DFT results

## TcO$_{3}$ (space group No. 221)
r²SCAN results
calculated density: 4.66 g cm⁻³
energy relative to the most stable decomposition products: 12 meV per atom
crystal binding energy relative to isolated atoms: 5.13 eV atom⁻¹
DOS at the Fermi level: 0.24 per eV per atom

## Na$_{2}$Mg$_{3}$Pb$_{2}$ (space group No. 166)
G0W0 from HSE06 with spin-orbit coupling results
E$_{inv}$ (G0W0, negative for inverted bands): -0.48 eV
G0W0 class margin: 0.23 eV
lasting inversion energy from one-shot GW: 0.00 eV

## BaSrAlRuO6 (space group F-43m)
HSE results
heat of formation: -2.37 eV atom⁻¹

## LaZnO$_{2}$ (space group No. 38)
r²SCAN results
calculated density: 6.71 g cm⁻³
energy relative to the most stable decomposition products: 67 meV per atom
crystal binding energy relative to isolated atoms: 5.41 eV atom⁻¹
DOS at the Fermi level: 0.03 per eV per atom

## TiWSi (space group No. 69)
r²SCAN results
magnetic moment: 0.00 μB per atom

## CuGaCrO$_{4}$ (space group No. 74)
r2SCAN+U results
shear modulus G: 80 GPa
elastic modulus: 212 GPa

## Co$_{2}$Ni$_{3}$In (space group No. 99)
r²SCAN results
magnetic moment: 0.78 μB per atom

## Y$_{3}$SiH$_{4}$ (space group No. 123)
r²SCAN results
magnetic moment: 0.00 μB per atom

## Ba$_{3}$ScRhBi$_{4}$ (space group No. 11)
r²SCAN results
cell volume per atom: 35.8 Å3/atom

## SrFe$_{2}$O$_{4}$(20$\bar{1}$) (space group No. 4)
r2SCAN+U results
E$_{surf}$: 1.17 J/m^2

## CuGaO$_{2}$ (space group No. 33)
r2SCAN+U+rVV10 results
heat of formation: -1.47 eV atom⁻¹

## BaLa$_{5}$Ga$_{3}$ (space group No. 193)
r²SCAN results
cell volume per atom: 29.9 Å3/atom

## Sr5GeP2 (space group Pnma)
HSE results
calculated band gap E$_{g}$: 0.75 eV

## HfTa$_{2}$O$_{7}$ (space group No. 52)
r2SCAN+rVV10 results
cell volume per atom: 12.1 Å3/atom

## ScS$_{2}$ (space group No. 3)
r2SCAN+rVV10 results
calculated density: 2.75 g cm⁻³
energy relative to the most stable decomposition products: 73 meV per atom
crystal binding energy relative to isolated atoms: 5.23 eV atom⁻¹

## Ta$_{2}$S$_{5}$ (space group No. 12)
r²SCAN results
heat of formation: -1.05 eV atom⁻¹